formula; space group; case; theory; remark; frequency of the lowest Γ-point optical mode (negative values denote imaginary frequencies) [1/cm]
CoRu2Ni; #156; -; PET-OMat-S (machine-learned potential); -; 121.9
CoF2; #136; -; RPBE; not the ground state; 60.71
InGaAsSb; Pmm2; +1.2% biaxial strain in the (001) plane; DFT (PBE); -; 49.80
CaSrAl7Ge; #99; -; PET-OMat-S (machine-learned potential); -; 33.52
B6N5As; R32; -; GFN1-xTB (tight binding); -; -208.6
Pb2ZrSnO6; #123; -; DFT (PBE); -; -113.2
Na2Li2OSe; R3m; -; SevenNet-0 (machine-learned potential); -; -148.4
wurtzite AlN; #186; uniaxial strain ε = +1% along [0001]; MEAM (force field); -; 187.2